First-principles data

SevenNet-l3i5 (machine-learned potential) gives ZnYAl4 (#71) a lowest Γ-point phonon frequency excluding acoustic modes (imaginary reported as negative) of 60.29 cm^-1.